According to DFT-r2SCAN, BN in the cubic F-43m structure with 6.25% of the N atoms replaced by Si (5.3×10²¹ cm⁻³) (periodic array of neutral dopants, at the undoped r2SCAN lattice, a competing form, site symmetry 3m) (remark: not checked against measurements) has an excess energy over the preferred structure with the dopant on a site of -43m symmetry of 0.00 eV, an average first-shell distance around silicon of 1.809 angstrom, a shortest Si nearest-neighbor distance of 1.784 angstrom, a longest Si nearest-neighbor bond length of 1.885 angstrom, an off-site displacement of the silicon atom of 0.04 angstrom and a magnetic moment per impurity atom of 1 Bohr magnetons.